Calculated properties

Si(SiH3)(OH)2-SiH3 + HO2⁻ reaction in water (Si–Si bond oxidation, silicon cluster model), oxidation via a stepwise pathway, no additional explicit solvent water, etchant at 1 M
functional: ωB97M-V/C-PCM//B3LYP-D4
remark: this method missed its lab check; with so few waters the separated reactants lie too high, so the etchant seems too reactive
relative Gibbs energy of the pre-reactive complex (25 °C, separated reactants as zero): -49.7 kJ mol⁻¹
first transition-state free energy with respect to infinitely separated reactants (silicon–oxygen bond formation and hydrogen transfer, 25 °C): -26.1 kJ mol⁻¹
ΔG(INT) vs. separated reactants (adduct, 25 °C): -58.9 kJ mol⁻¹
Gibbs free energy change from the free reactants to the second transition state (Si–O bond forms as the Si–Si and O–O bonds break) at 25 °C: -46.7 kJ mol⁻¹
ΔGPC relative to isolated reactants (T = 25 °C): -598.1 kJ mol⁻¹